DFT results

Crystal  Symmetry  Case  Method  Remark  Result
MgZr3N  Pmmm  -  MS0  -  density of electronic states g(E) within roughly 0.4 eV on either side of the Fermi level 0.589 states/eV per atom
TiCo2Al3  P4/mmm  -  HSEsol  -  density of electronic states g(E) within roughly 0.4 eV on either side of the Fermi level 0.351 states/eV per atom
PtVS₂Se₂  C2/m  -  r2SCAN meta-GGA  -  density of electronic states g(E) within roughly 0.4 eV on either side of the Fermi level 0.345 states/eV per atom; spin polarization ratio near the Fermi energy 58.28 %; maximum atom-resolved spin moment 1.272 μ_B
Pt2Co3Ni2Al7  P2/m  -  DFT-LDA  -  density of electronic states g(E) within roughly 0.4 eV on either side of the Fermi level 0.555 states/eV per atom; spin polarization ratio near the Fermi energy -5.09 %; maximum atom-resolved spin moment 0.394 μ_B
2H-NbS₂  P6₃/mmc  Ce substituting for Nb, 5.56% Ce substitution  mTASK  doubtful: the cells may differ in a second way, such as a distortion that only some of them made, so their differences needn't come from the stated change  density of electronic states g(E) within roughly 0.4 eV on either side of the Fermi level 0.530 states/eV per atom
Al₃NiY₃  P-1  Au substituting for Ni, 1-in-4 replacement  HSE06 hybrid DFT  doubtful: the average over energy may be far from the value at the Fermi level itself, and can even change the other way  density of electronic states g(E) within roughly 0.4 eV on either side of the Fermi level 0.587 states/eV per atom
ScRh6P4  P-6  Ru substituting for Rh (11-fold site), 1 in 18  r2SCAN meta-GGA  -  density of electronic states g(E) within roughly 0.4 eV on either side of the Fermi level 0.447 states/eV per atom
Ca2Ni4InSb3  P-4m2  neutral Sb-on-Ni antisite (site 2 of 3), 30-atom cell  DFT-LDA  -  density of electronic states g(E) within roughly 0.4 eV on either side of the Fermi level 0.489 states/eV per atom